Computed values

With r2SCAN+rVV10, we obtain for monolayer MoSSe (S side down) on Ta(110) a work of adhesion W_adh for rigid separation of 2.274 J m⁻², an interfacial spacing of 2.178 Å, a work function Φ of the contact of 4.984 eV and a vacuum level (VL) shift due to the added sheet of -0.677 eV.